Relaxed structures from a DFT study of interstitial Zn at the Al core of the 90° Shockley partial in AlAs (F-43m)

They can include metastable forms and reference structures, such as a clean host or a free molecule. Learned potentials proposed many of the starting structures, and made any amorphous part.

The defect in the dipole's cell (Al288As288Zn), relaxed in r2SCAN:
577
Lattice="19.6482 -19.728 0.0167 22.0094 19.728 -0.0284 0 0 16.0645" pbc="T T T"
As 15.678 -13.552 0.015
Al 18.006 -12.728 0.013
As 10.994 -10.274 0.038
As 17.976 -10.264 0.011
Al 20.299 -9.445 0.008
As 20.339 -6.982 0.009
As 27.227 -7.004 0.004
Al 22.659 -6.16 0.005
Al 29.536 -6.22 0.025
Al 8.612 -6.131 0.031
Al 15.715 -6.141 0.004
As 29.603 -3.751 0.021
As 36.275 -3.797 -0.003
As 8.52 -3.674 0.044
As 22.795 -3.695 0.003
Al 3.803 -2.864 0.018
Al 18.211 -2.866 0.003
Al 25.117 -2.864 -0.005
As 18.607 -0.426 0.007
Al 1.105 0.419 0.008
Al 7.936 0.398 0.022
As 35.473 2.834 0.014
As 21.208 2.879 0
Al 23.534 3.717 -0.002
Al 37.798 3.714 -0.011
Al 16.696 3.761 0
As 30.654 6.117 0.046
As 16.757 6.202 0.01
As 23.641 6.175 0.004
Al 19.054 7.005 0.004
Al 25.969 6.992 0.01
Al 32.993 6.97 0.014
As 12.153 9.421 -0.008
As 19.067 9.456 0.011
As 26.001 9.454 0.006
Al 14.455 10.215 0.032
Al 21.366 10.285 0.002
Al 28.328 10.281 0.018
As 21.32 12.744 -0.002
As 28.297 12.746 0.002
Al 16.717 13.482 0.002
Al 23.627 13.569 -0.005
As 23.502 16.029 -0.016
Al 18.881 16.83 -0.019
As 3.447 -0.413 0.057
Al 30.638 3.636 0.105
As 14.427 12.662 0.078
Al 31.918 -3.021 0.234
Al 13.995 0.619 0.251
As 32.472 -0.612 0.746
Al 11.659 0.603 1.342
As 34.775 -0.617 1.755
As 12.257 -3.571 1.86
As 28.855 -0.475 1.947
Al 24.385 0.43 1.939
As 10.973 2.928 1.913
As 16.977 -16.839 2.015
Al 19.292 -16.011 2.017
As 19.173 -13.554 2.016
As 26.065 -13.528 1.988
Al 14.478 -12.753 2.024
Al 21.486 -12.735 2.012
As 14.475 -10.27 2.019
As 21.45 -10.275 2.012
As 28.336 -10.28 1.997
Al 23.758 -9.45 2.01
Al 30.65 -9.527 2.011
Al 9.831 -9.398 2.044
Al 16.812 -9.441 2.02
As 30.64 -7.092 2.018
As 16.855 -6.972 2.024
As 23.788 -6.992 2.01
As 9.843 -6.907 2.037
Al 19.193 -6.155 2.018
Al 26.097 -6.187 2.009
Al 12.192 -6.055 1.959
As 5.027 -3.668 2.033
As 19.332 -3.693 2.021
As 26.197 -3.724 2.004
Al 35.148 -3.049 2.022
Al 21.673 -2.859 2.007
Al 28.503 -2.934 2.021
Al 14.702 -2.814 1.988
As 22.038 -0.409 1.993
Al 4.645 0.423 2.047
Al 17.556 0.412 2.036
Al 39.319 0.436 1.969
As 4.226 2.87 1.996
As 17.775 2.873 2.009
As 24.704 2.88 1.996
Al 34.199 3.589 2.026
Al 20.077 3.708 2.011
Al 27.067 3.685 2.007
Al 6.49 3.752 1.959
Al 13.237 3.796 1.97
As 34.152 6.083 2.011
As 13.297 6.231 2.006
As 20.182 6.167 2.013
As 27.146 6.154 2.014
Al 8.714 7.007 1.954
Al 15.605 6.987 2.017
Al 22.49 7.003 2.013
As 15.611 9.431 2.035
As 22.523 9.464 2.012
As 29.516 9.451 2.028
Al 17.907 10.253 2.019
Al 24.84 10.293 2.013
As 17.865 12.707 2.021
As 24.809 12.757 2.006
Al 20.154 13.549 2.007
Al 27.131 13.596 2.012
As 20.032 16.008 1.992
Al 22.319 16.852 1.989
As 21.989 19.308 1.98
Al 32.931 -6.311 2.127
Al 7.357 -2.796 2.074
As 15.281 -0.419 2.068
Al 29.49 6.967 2.056
As 7.028 -0.344 2.167
As 31.768 2.784 2.16
As 32.889 -3.873 2.269
Al 31.082 0.413 2.483
As 11.8 -0.385 3.666
Al 11.205 -2.758 3.934
As 38.108 -0.423 3.915
Al 27.709 0.418 3.902
Al 35.733 0.419 3.888
Al 9.868 3.784 3.942
As 20.441 -16.848 4.024
Al 22.744 -16.022 4.024
As 15.676 -13.56 4.025
As 22.628 -13.565 4.02
Al 18.004 -12.734 4.022
Al 24.928 -12.743 4.012
As 10.994 -10.274 4.043
As 17.978 -10.271 4.023
As 24.884 -10.291 4.016
Al 20.301 -9.45 4.019
Al 27.187 -9.498 4.009
Al 13.316 -9.392 4.021
As 27.184 -7.057 4.017
As 20.342 -6.99 4.02
As 13.336 -6.902 4.002
Al 29.498 -6.342 4.026
Al 22.659 -6.163 4.017
Al 15.697 -6.117 4.031
Al 8.686 -6.006 4.047
As 29.491 -3.921 4.012
As 15.804 -3.65 4.039
As 22.789 -3.703 4.013
Al 3.79 -2.872 4.031
Al 25.106 -2.878 4.008
Al 18.188 -2.849 4.026
As 3.441 -0.418 4.009
As 25.411 -0.422 3.98
Al 1.12 0.425 3.995
Al 14.096 0.397 4.036
Al 20.931 0.424 4.029
As 28.219 2.842 4.037
As 14.33 2.868 3.963
As 21.218 2.878 4.014
As 35.452 2.861 4.013
As 7.566 3.014 3.995
Al 16.628 3.69 4.008
Al 23.546 3.714 4.007
Al 37.794 3.706 3.987
As 16.725 6.149 4.023
As 9.858 6.229 3.957
As 23.654 6.178 4.015
Al 12.155 7.014 4.008
Al 19.027 6.974 4.019
Al 25.982 7.006 4.019
Al 32.994 6.965 4.025
As 19.054 9.431 4.022
As 12.148 9.452 4.019
As 26.025 9.478 4.018
Al 14.462 10.206 4.05
Al 21.355 10.271 4.019
Al 28.356 10.325 4.028
As 21.313 12.731 4.014
As 28.36 12.811 4.016
Al 16.718 13.497 4.037
Al 23.62 13.56 4.012
As 23.494 16.019 3.998
Al 18.876 16.851 3.99
As 36.28 -3.774 4.053
As 8.715 -3.489 4.051
As 18.591 -0.407 4.08
As 30.651 6.113 4.088
As 14.445 12.642 4.094
Al 30.625 3.632 4.155
Al 31.702 -3.046 4.272
Al 8.039 0.612 4.265
As 31.191 -0.626 4.806
Al 10.369 0.619 5.362
As 28.88 -0.62 5.784
As 34.806 -0.481 5.93
Al 39.288 0.424 5.932
As 10.984 2.944 5.932
As 16.952 -16.849 6.025
Al 19.273 -16.02 6.028
As 19.162 -13.56 6.032
As 26.062 -13.521 6.036
Al 14.513 -12.715 6.035
Al 21.475 -12.736 6.026
As 21.44 -10.278 6.029
As 28.337 -10.278 6.019
As 14.491 -10.245 6.024
Al 23.749 -9.46 6.023
Al 30.646 -9.505 6.045
Al 9.833 -9.401 6.049
Al 16.825 -9.433 6.03
As 16.866 -6.971 6.027
As 23.773 -7.005 6.027
As 9.845 -6.911 6.049
Al 19.202 -6.156 6.028
Al 26.083 -6.217 6.027
Al 12.188 -6.047 6.03
As 26.158 -3.764 6.025
As 5 -3.699 6.034
As 19.343 -3.699 6.022
As 12.243 -3.556 6.036
Al 28.466 -3.04 6.009
Al 21.681 -2.864 6.023
Al 35.122 -2.946 6.041
Al 7.317 -2.82 6.038
As 22.052 -0.417 6.027
Al 24.366 0.442 6.006
As 4.214 2.88 6.025
As 17.754 2.87 6.02
As 24.688 2.89 6.022
Al 13.274 3.73 5.978
Al 20.069 3.697 6.017
Al 27.038 3.709 6.022
Al 6.487 3.759 6.026
As 13.292 6.182 6.003
As 20.177 6.16 6.025
As 27.137 6.172 6.033
As 34.198 6.164 6.031
Al 8.717 7.004 5.979
Al 15.596 6.973 6.032
Al 22.488 6.992 6.022
As 22.519 9.454 6.025
As 29.512 9.468 6.043
Al 17.908 10.238 6.031
Al 24.837 10.28 6.025
As 17.874 12.689 6.032
As 24.799 12.742 6.018
Al 20.156 13.553 6.02
Al 27.12 13.573 6.019
As 20.034 16.016 6.001
Al 22.324 16.857 6.005
As 21.984 19.315 5.96
As 30.639 -7.066 6.056
Al 32.94 -6.302 6.113
Al 14.66 -2.794 6.066
As 6.741 -0.416 6.09
Al 4.466 0.417 6.057
Al 17.393 0.422 6.071
Al 34.276 3.701 6.055
Al 29.478 6.99 6.071
As 15.609 9.42 6.055
As 32.906 -3.861 6.201
As 15.008 -0.348 6.178
As 31.946 2.835 6.177
Al 32.595 0.456 6.492
As 10.228 -0.376 7.709
Al 27.948 0.422 7.919
Al 35.959 0.4 7.891
Al 9.887 3.767 7.948
As 20.422 -16.85 8.038
Al 22.716 -16.005 8.033
As 15.679 -13.552 8.046
As 22.625 -13.548 8.034
Al 18.006 -12.728 8.044
Al 24.921 -12.702 8.032
As 17.976 -10.264 8.043
As 24.896 -10.252 8.034
Al 27.207 -9.459 8.026
Al 13.323 -9.419 8.037
Al 20.3 -9.445 8.039
As 20.339 -6.983 8.041
As 27.227 -7.003 8.036
As 13.361 -6.945 8.018
Al 22.66 -6.16 8.037
Al 15.713 -6.14 8.039
As 36.274 -3.797 8.029
As 8.518 -3.683 8.05
As 15.852 -3.682 8.033
As 22.795 -3.695 8.034
Al 18.214 -2.864 8.035
Al 25.117 -2.864 8.026
Al 10.825 -2.78 7.973
As 18.603 -0.423 8.021
As 25.568 -0.418 7.956
As 38.26 -0.432 7.976
Al 1.07 0.418 8.031
Al 20.917 0.427 8.013
As 35.473 2.834 8.046
As 7.626 2.889 8.01
As 21.207 2.88 8.028
As 28.248 2.861 8.008
As 14.419 3.028 8.014
Al 23.534 3.718 8.028
Al 37.797 3.714 8.02
Al 16.704 3.766 8.033
As 9.855 6.21 7.983
As 16.761 6.206 8.041
As 23.641 6.176 8.035
Al 12.161 6.984 8.011
Al 19.057 7.007 8.036
Al 25.969 6.992 8.042
Al 32.991 6.976 8.042
As 12.154 9.423 8.023
As 19.069 9.458 8.042
As 26.001 9.455 8.038
Al 21.368 10.286 8.033
As 21.321 12.745 8.029
As 28.296 12.746 8.036
Al 16.718 13.482 8.034
Al 23.628 13.57 8.028
As 23.511 16.029 8.015
Al 18.881 16.831 8.013
As 10.99 -10.265 8.063
Al 29.536 -6.219 8.058
Al 8.609 -6.135 8.059
As 29.603 -3.75 8.054
Al 3.818 -2.867 8.063
As 3.392 -0.422 8.073
Al 7.894 0.418 8.057
Al 30.639 3.637 8.136
As 30.654 6.118 8.076
Al 14.456 10.217 8.063
Al 28.327 10.282 8.053
As 14.427 12.663 8.109
Al 31.919 -3.021 8.266
Al 14.034 0.626 8.276
As 32.475 -0.612 8.779
Al 11.728 0.644 9.398
As 34.776 -0.617 9.787
As 12.266 -3.574 9.9
As 16.972 -16.84 10.048
As 19.17 -13.553 10.05
As 26.063 -13.531 10.025
Al 21.482 -12.731 10.047
As 21.449 -10.272 10.045
As 28.335 -10.279 10.03
Al 30.65 -9.527 10.044
Al 23.757 -9.448 10.044
As 23.788 -6.99 10.043
Al 19.193 -6.155 10.05
Al 26.097 -6.186 10.041
Al 12.182 -6.058 9.998
As 26.197 -3.723 10.036
Al 21.673 -2.858 10.039
Al 14.706 -2.812 10.028
As 28.854 -0.474 9.979
As 22.034 -0.408 10.02
Al 24.382 0.429 9.969
Al 39.314 0.435 10.004
As 4.199 2.909 10.027
As 10.986 2.945 9.951
As 17.784 2.878 10.041
As 24.702 2.879 10.027
Al 6.483 3.746 9.999
Al 20.084 3.711 10.042
Al 27.066 3.683 10.038
Al 13.253 3.81 10.001
As 34.15 6.085 10.04
As 13.303 6.242 10.038
As 20.186 6.17 10.044
As 27.144 6.15 10.046
Al 8.71 7.008 9.988
Al 15.612 6.994 10.049
Al 22.493 7.004 10.044
As 22.524 9.466 10.043
Al 24.841 10.295 10.045
As 24.81 12.76 10.037
Al 20.155 13.55 10.038
Al 27.13 13.61 10.042
As 20.034 16.009 10.023
Al 22.321 16.851 10.019
As 21.981 19.307 10.017
Al 19.286 -16.01 10.05
Al 14.479 -12.754 10.056
As 14.474 -10.272 10.051
Al 9.828 -9.399 10.075
Al 16.811 -9.442 10.053
As 30.641 -7.092 10.051
As 16.855 -6.972 10.057
As 9.83 -6.912 10.076
As 5.072 -3.651 10.065
As 19.333 -3.692 10.053
Al 35.148 -3.049 10.054
Al 28.503 -2.934 10.053
Al 7.453 -2.775 10.126
As 15.312 -0.417 10.094
Al 17.58 0.415 10.062
Al 4.53 0.467 10.058
Al 34.199 3.59 10.057
Al 29.489 6.963 10.087
As 15.614 9.437 10.067
As 29.514 9.445 10.06
Al 17.909 10.256 10.051
As 17.866 12.71 10.052
Al 32.931 -6.311 10.159
As 6.899 -0.329 10.178
As 31.767 2.784 10.191
As 32.889 -3.873 10.302
Zn 9.606 -1.025 10.473
Al 31.082 0.414 10.514
As 11.955 -0.37 11.758
Al 11.123 -2.749 11.921
Al 27.707 0.417 11.935
Al 35.735 0.419 11.923
Al 24.926 -12.743 12.047
As 24.883 -10.291 12.049
Al 27.186 -9.497 12.042
As 27.184 -7.056 12.05
As 13.335 -6.907 12.034
Al 22.658 -6.161 12.049
As 29.491 -3.921 12.044
As 22.789 -3.701 12.045
Al 3.798 -2.874 12.045
Al 25.106 -2.878 12.04
As 25.408 -0.422 12.012
As 38.11 -0.422 11.954
Al 1.109 0.423 12.038
As 14.361 2.911 11.999
As 21.219 2.877 12.047
As 35.451 2.861 12.045
As 7.578 2.988 12.022
Al 16.656 3.713 12.043
Al 23.545 3.71 12.04
Al 37.793 3.706 12.022
Al 9.869 3.788 11.976
As 9.858 6.231 11.99
As 23.649 6.172 12.047
Al 12.156 7.015 12.042
As 21.314 12.734 12.046
As 28.324 12.771 12.046
Al 23.62 13.562 12.041
As 23.498 16.02 12.027
Al 18.877 16.851 12.022
As 20.433 -16.849 12.058
Al 22.729 -16.01 12.065
As 15.676 -13.561 12.059
As 22.624 -13.556 12.058
Al 18.004 -12.734 12.057
As 10.992 -10.278 12.075
As 17.978 -10.272 12.056
Al 20.3 -9.451 12.053
Al 13.314 -9.396 12.053
As 20.342 -6.99 12.052
Al 29.499 -6.342 12.059
Al 8.645 -6.089 12.115
Al 15.694 -6.117 12.062
As 36.28 -3.773 12.085
As 15.807 -3.65 12.074
Al 18.19 -2.847 12.059
As 3.422 -0.421 12.051
As 18.599 -0.407 12.115
Al 20.936 0.424 12.062
Al 14.224 0.454 12.094
As 28.218 2.84 12.069
As 30.65 6.11 12.12
As 16.737 6.166 12.056
Al 19.038 6.984 12.051
Al 25.976 6.994 12.051
Al 32.993 6.963 12.056
As 19.058 9.438 12.054
As 12.148 9.452 12.051
As 26.011 9.461 12.05
Al 14.463 10.206 12.082
Al 21.358 10.275 12.051
Al 28.338 10.298 12.059
As 14.445 12.643 12.127
Al 16.719 13.498 12.069
As 8.668 -3.609 12.151
Al 8.046 0.573 12.249
Al 30.625 3.63 12.187
Al 31.701 -3.046 12.305
As 31.19 -0.626 12.838
Al 10.418 0.59 13.388
As 28.88 -0.62 13.816
As 12.231 -3.555 14.027
Al 28.466 -3.04 14.041
As 34.804 -0.481 13.963
Al 24.365 0.441 14.04
Al 39.293 0.424 13.973
As 4.219 2.875 14.049
As 10.98 2.933 13.957
Al 13.272 3.728 14.016
As 13.291 6.181 14.036
Al 8.716 7.003 14.011
As 20.035 16.017 14.033
Al 22.326 16.858 14.033
As 21.992 19.316 14.011
As 16.953 -16.849 14.061
Al 19.275 -16.021 14.065
As 19.162 -13.561 14.067
As 26.065 -13.532 14.064
Al 14.513 -12.717 14.068
Al 21.476 -12.737 14.067
As 21.44 -10.279 14.064
As 28.337 -10.279 14.051
As 14.491 -10.247 14.057
Al 23.749 -9.459 14.055
Al 30.646 -9.506 14.078
Al 9.835 -9.42 14.091
Al 16.825 -9.433 14.063
As 30.639 -7.067 14.088
As 16.867 -6.972 14.057
As 23.773 -7.004 14.059
As 9.85 -6.94 14.1
Al 32.94 -6.302 14.146
Al 19.202 -6.156 14.06
Al 26.082 -6.216 14.059
Al 12.184 -6.047 14.057
As 26.158 -3.763 14.057
As 4.98 -3.708 14.066
As 19.343 -3.698 14.056
Al 7.297 -2.853 14.096
Al 21.681 -2.863 14.057
Al 35.123 -2.946 14.074
Al 14.654 -2.791 14.093
As 6.773 -0.43 14.11
As 22.051 -0.417 14.064
Al 4.493 0.412 14.078
Al 17.416 0.42 14.117
As 17.761 2.871 14.057
As 24.687 2.889 14.056
Al 6.495 3.744 14.053
Al 20.073 3.698 14.053
Al 27.037 3.706 14.056
Al 34.276 3.7 14.088
As 20.178 6.16 14.059
As 27.135 6.167 14.066
As 34.197 6.162 14.064
Al 15.596 6.973 14.066
Al 22.488 6.991 14.055
Al 29.476 6.984 14.104
As 15.608 9.42 14.088
As 22.516 9.452 14.058
As 29.51 9.459 14.075
Al 17.908 10.238 14.064
Al 24.833 10.276 14.058
As 17.874 12.689 14.065
As 24.791 12.737 14.051
Al 20.156 13.554 14.052
Al 27.111 13.564 14.05
As 32.906 -3.861 14.233
As 15.044 -0.35 14.239
As 31.945 2.835 14.21
Al 32.593 0.455 14.525
As 10.226 -0.407 15.692
Al 35.958 0.4 15.925
As 13.364 -6.945 16.044
Al 10.84 -2.791 15.96
As 25.568 -0.418 15.989
As 38.259 -0.434 16.011
Al 27.948 0.421 15.952
As 7.627 2.873 16.038
As 28.248 2.861 16.042
As 14.411 3.019 16.049
Al 9.883 3.76 15.978
As 9.855 6.205 16.012
Al 12.16 6.981 16.045
As 20.434 -16.852 16.072
Al 22.736 -16.024 16.072
As 22.632 -13.561 16.07
Al 24.923 -12.706 16.06
As 24.897 -10.255 16.064
Al 27.207 -9.459 16.058
Al 13.324 -9.419 16.069
As 15.848 -3.685 16.059
Al 20.919 0.426 16.054
